Calculated properties

Crystal	Space group	Case	Theory	Remark	Result
Cu2InAlS2Se2	C2	neutral vacant copper site (VCu) (site 1 of 2), 32-atom supercell	DFT (PBEsol)	-	calculated width of the largest electronic gap close to E_F 0.729 eV; calculated energy gap between occupied and unoccupied states 0.000 eV
CaLa2In	P4/mmm	neutral lanthanum antisite on the indium site (LaIn), 32-atom supercell, referenced to the pure elements	r2SCAN meta-GGA	-	formation energy 2.49 eV
TiRuCoGe (110)	F-43m	film thickness 6.3 Å	DFT (PBEsol)	-	calculated band gap 0.00 eV
Rb2HgO2 (110)	I4/mmm	film thickness 8.7 Å	HSE06 hybrid DFT	-	calculated band gap 3.49 eV
V3Mo4	R-3	neutral vacant vanadium site (Va(V)), 28-atom supercell, Mo-rich conditions	DFT (PBEsol)	-	formation energy 3.44 eV
RbCdCrCl6	P312	titanium incorporated on the chromium sublattice (TiCr), 1/6 substitution	r2SCAN meta-GGA	doubtful	calculated width of the largest electronic gap close to E_F 1.955 eV
SrLaO4 (010)	Cm	film thickness 10.1 Å	r2SCAN meta-GGA	-	specific surface energy 0.80 J/m²
NiV2S4	P-1	-	r2SCAN+SOC	-	density of electronic states g(E) within roughly 0.4 eV on either side of the Fermi level 0.665 states/eV per atom